## Cr2Ni21B6 in Fm-3m
DFT (PBE) results
calculated gap between occupied and unoccupied bands at the sampled k-points (may overestimate the band gap, reported as 0 below 0.1 eV): 0.00 eV

## BiAgNa$_{2}$S$_{4}$ in I$\bar{4}$
AM05 results
calculated band-gap energy: 0.53 eV

## Bi$_{2}$Zn$_{2}$Ca in P$\bar{3}$m1
DFT (PBEsol) results
V/N: 26.7 Å³ per atom

## Ru2Ge in P-62m
HISS+SOC results
DOS within ~0.2 eV of E$_{F}$: 0.252 states/eV per atom

## FeBr$_{2}$ (iron(II) bromide) in C2/m, in the MnBr$_{2}$ lattice
HSE06 hybrid DFT results
highest spin moment of any atom: 3.719 μB
experiment: unstrained FeBr2 (hexagonal, P-3m1): ordered moment 4.4 μB (for Fe, neutron diffraction)

## Mg$_{2}$BaSi$_{2}$O$_{7}$ in C2/c
DFT (PBEsol) results
calculated band-gap energy: 4.68 eV

## 4H(b)-tantalum diselenide, (10$\bar{1}$0)-plane biaxial strain: +1.2%
rev-vdW-DF2 results
calculated band-gap energy: 0.00 eV
experiment: unstrained TaSe2 (2H, P63/mmc): band gap 0 eV (a metal, no gap)

## C2H12N12O4 in C2/c, at 1 GPa
HSE06+D3 results
calculated lowest direct bandgap: 3.402 eV